Simulation summary

formula, space group, method, magnetic moment [μB per atom]
Mn₃Sn₂O₉, #9, r2SCAN, 0.6